Calculations on antipolar orthorhombic (Pbca) ZrO2 with Zn on 3.12% of the cation sites and compensating vacancies on 1.56% of the O sites (stress-free, one quasi-random Zr31ZnO63 cell) with r2SCAN+rVV10 yield an effective coordination number of Zn of 5.8, a mean interatomic distance from Zn to its bonded neighbors of 2.144 Å, an effective coordination number of Zr of 6.8, a mean interatomic distance from Zr to its bonded neighbors of 2.146 Å, an effective coordination number of O of 3.4 and a mean interatomic distance from O to its bonded neighbors of 2.144 Å.
With r2SCAN+rVV10, we obtain for monoclinic (P21/c) Hf0.5Zr0.5O2 with Zn on 3.12% of the cation sites and compensating vacancies on 1.56% of the O sites (clamped to the polar phase's (001) plane at -2% biaxial strain, in its own lowest orientation, one quasi-random Zr16Hf15ZnO63 cell) an effective coordination number of Zn of 5.4, a mean interatomic distance from Zn to its bonded neighbors of 2.099 Å, an effective coordination number of Hf of 6.6, a mean interatomic distance from Hf to its bonded neighbors of 2.106 Å, an effective coordination number of Zr of 6.5 and a mean interatomic distance from Zr to its bonded neighbors of 2.118 Å.
With r2SCAN+rVV10, we obtain for rs-Zn0.67Mg0.33O with 16.7 cation% Be (fully relaxed, single Zn24Mg16Be8O48 SQS) an effective coordination number of Zn of 5.6, a mean interatomic distance from Zn to its bonded neighbors of 2.107 Å, an effective coordination number of Mg of 5.8, a mean interatomic distance from Mg to its bonded neighbors of 2.090 Å, an effective coordination number of Be of 3.0 and a mean interatomic distance from Be to its bonded neighbors of 1.597 Å.
With r2SCAN+rVV10, we obtain for Cd-substituted wurtzite ZnO (41.7% cation-site substitution) (fully relaxed, single Zn28Cd20O48 SQS) an effective coordination number of Zn of 4.0, a mean interatomic distance from Zn to its bonded neighbors of 1.977 Å, an effective coordination number of Cd of 4.0, a mean interatomic distance from Cd to its bonded neighbors of 2.178 Å, an effective coordination number of O of 3.7 and a mean interatomic distance from O to its bonded neighbors of 2.036 Å.
With r2SCAN+rVV10, we obtain for Be-substituted wurtzite ZnO (25% cation-site substitution) ((0001) film, in-plane biaxial strain -3%, a single quasi-random Zn36Be12O48 configuration) an effective coordination number of Zn of 4.0, a mean interatomic distance from Zn to its bonded neighbors of 1.940 Å, an effective coordination number of Be of 3.9, a mean interatomic distance from Be to its bonded neighbors of 1.653 Å, an effective coordination number of O of 3.4 and a mean interatomic distance from O to its bonded neighbors of 1.815 Å.
With r2SCAN+rVV10, we obtain for t-phase ZrO2 (P42/nmc) with 3.12% Zn (cation-site basis) and 1.56% compensating O vacancies (O-site basis) (in-plane lattice fixed to the polar phase's (001) plane at 0% biaxial strain, most stable orientation of this phase, one Zr31ZnO63 special quasirandom structure) an effective coordination number of Zn of 3.7, a mean interatomic distance from Zn to its bonded neighbors of 1.972 Å, an effective coordination number of Zr of 6.4, a mean interatomic distance from Zr to its bonded neighbors of 2.146 Å, an effective coordination number of O of 3.2 and a mean interatomic distance from O to its bonded neighbors of 2.141 Å.
Calculations on ZnO, layered hexagonal, buckling suppressed by constraint, Mg dopant on 50% of cation sites (epitaxial constraint: wurtzite-phase (0001), biaxial strain 0%, single quasirandom configuration, Zn24Mg24O48) with r2SCAN+rVV10 yield an effective coordination number of Zn of 3.4, a mean interatomic distance from Zn to its bonded neighbors of 1.895 Å, an effective coordination number of Mg of 3.9, a mean interatomic distance from Mg to its bonded neighbors of 1.920 Å, an effective coordination number of O of 3.6 and a mean interatomic distance from O to its bonded neighbors of 1.908 Å.
Calculations on zincblende ZnO with 8.33% Ca cation substitution (fully relaxed, single Zn44Ca4O48 SQS) with r2SCAN+rVV10 yield an effective coordination number of Zn of 4.0, a mean interatomic distance from Zn to its bonded neighbors of 1.970 Å, an effective coordination number of Ca of 4.0, a mean interatomic distance from Ca to its bonded neighbors of 2.195 Å, an effective coordination number of O of 3.9 and a mean interatomic distance from O to its bonded neighbors of 1.979 Å.
With r2SCAN+rVV10, we obtain for Mg-substituted wurtzite ZnO (16.7% cation-site substitution) ((0001) film, in-plane biaxial strain -2%, a single quasi-random Zn40Mg8O48 configuration) an effective coordination number of Zn of 4.0, a mean interatomic distance from Zn to its bonded neighbors of 1.956 Å, an effective coordination number of Mg of 4.0, a mean interatomic distance from Mg to its bonded neighbors of 1.944 Å, an effective coordination number of O of 4.0 and a mean interatomic distance from O to its bonded neighbors of 1.954 Å.
Calculations on zinc blende ZnO with Mg on 58.3% of the cation sites (stress-free, one quasi-random Mg28Zn20O48 cell) with r2SCAN+rVV10 yield an effective coordination number of Zn of 4.0, a mean interatomic distance from Zn to its bonded neighbors of 1.975 Å, an effective coordination number of Mg of 4.0, a mean interatomic distance from Mg to its bonded neighbors of 1.963 Å, an effective coordination number of O of 4.0 and a mean interatomic distance from O to its bonded neighbors of 1.968 Å.
Calculations on rs-ZnO with 16.7 cation% Cd (fully relaxed, single Zn40Cd8O48 SQS) with r2SCAN+rVV10 yield an effective coordination number of Zn of 5.9, a mean interatomic distance from Zn to its bonded neighbors of 2.139 Å, an effective coordination number of Cd of 5.9, a mean interatomic distance from Cd to its bonded neighbors of 2.271 Å, an effective coordination number of O of 5.8 and a mean interatomic distance from O to its bonded neighbors of 2.156 Å.
With r2SCAN+rVV10, we obtain for wurtzite ZnO with Cd on 8.33% of the cation sites (stress-free, one quasi-random Zn44Cd4O48 cell) an effective coordination number of Zn of 4.0, a mean interatomic distance from Zn to its bonded neighbors of 1.969 Å, an effective coordination number of Cd of 4.0, a mean interatomic distance from Cd to its bonded neighbors of 2.166 Å, an effective coordination number of O of 3.9 and a mean interatomic distance from O to its bonded neighbors of 1.978 Å.
Calculations on layered hexagonal (held flat) ZnO with Mg on 41.7% of the cation sites (stress-free, one quasi-random Zn28Mg20O48 cell) with r2SCAN+rVV10 yield an effective coordination number of Zn of 4.7, a mean interatomic distance from Zn to its bonded neighbors of 2.039 Å, an effective coordination number of Mg of 4.8, a mean interatomic distance from Mg to its bonded neighbors of 2.030 Å, an effective coordination number of O of 4.7 and a mean interatomic distance from O to its bonded neighbors of 2.035 Å.
Calculations on rs-ZnO with 16.7 cation% Mg (fully relaxed, single Zn40Mg8O48 SQS) with r2SCAN+rVV10 yield an effective coordination number of Zn of 6.0, a mean interatomic distance from Zn to its bonded neighbors of 2.126 Å, an effective coordination number of Mg of 6.0, a mean interatomic distance from Mg to its bonded neighbors of 2.104 Å, an effective coordination number of O of 6.0 and a mean interatomic distance from O to its bonded neighbors of 2.122 Å.
With r2SCAN+rVV10, we obtain for Na-Sc co-doped h-BN-like ZnO (4.17% Na, 4.17% Sc of cation sites), constrained to be planar (fully relaxed, single Zn44Na2Sc2O48 SQS) an effective coordination number of Zn of 4.4, a mean interatomic distance from Zn to its bonded neighbors of 2.026 Å, an effective coordination number of Na of 4.8, a mean interatomic distance from Na to its bonded neighbors of 2.213 Å, an effective coordination number of Sc of 4.8 and a mean interatomic distance from Sc to its bonded neighbors of 2.047 Å.